Computed values

With r2SCAN+rVV10, we obtain for a surface N atom (bonded to 3 Ga, and to Si of the adsorbate; 0.1 Å above the adsorbate-free surface's top heavy atom) beside reacted SiH(NMe2)3 (split into C4H13N2Si (on Ga and N) and C2H6N (on Ga)) on clean GaN(10-10) surface (coverage = 1.01/nm2) (remark: other products may be lower) a shortest N–Ga bond length of 1.97 Å, a length of the longest nitrogen–gallium bond of 2.02 Å and a r(N_surf–Si_ads) of 1.75 Å.